Computed values

W2SeTe3 (P3m1), P3m1 order with 7% unlike pairs / rVV10 / calculated band gap 0.69 eV